## In5Ga3Te4Se4 (space group Cm)
r2SCAN+D3(BJ)-ATM results
average volume per atom: 30 Å3/atom